Calculated properties

Sn<sub>2</sub>CuCa<sub>6</sub>N (space group #225) by r2SCAN -> energy of formation -0.66 eV per atom
Fe5Co5Al6Si4 (space group I-4) by phonons alone in PBEsol, at 300 K -> mean free path of electrons at 300 K 96.4 nm
Ge<sub>2</sub>Te<sub>3</sub> (space group #148) by r²SCAN+D4 -> density 5.12 g/cm³, energy above competing phases 17 meV/atom
Zn<sub>4</sub>Pd<sub>3</sub> (space group #71) by r2SCAN -> energy of formation -0.52 eV per atom